Within RPBE ΔSCF on r2SCAN+rVV10 geometries, a surface Cu atom (bonded to 9 Cu, and to C of the adsorbate; level with the adsorbate-free surface's top heavy atom) beside intact adsorbed HCHO on adsorbate-free Cu(111) (coverage 1.14 per nm²) is found to have a Cu 2p3/2 BE (vs. EF, one-point calibration to experiment) of 932.95 eV and a binding energy offset of the copper 2p3/2 photoemission peak from the substrate's own peak of 0.14 eV.